Simulation summary

crystal & space group & case & theory & remark & migration energy in the (001) plane [eV] & E$_m$ (3D), upper bound [eV] & E$_{int}$ − E$_{min}$, with E$_{int}$ for the true interstitial and E$_{min}$ for the lowest-energy form, on a host site [eV] & E$_m$ for the direct interstitial mechanism, solute never residing on a host site [eV] \\
\hline
TiB2 & P6/mmm & W migration by the interstitial mechanism & optB86b-vdW on r2SCAN geometries & not checked against measurements & 1.76 & 2.48 & 1.05 & 0.71 \\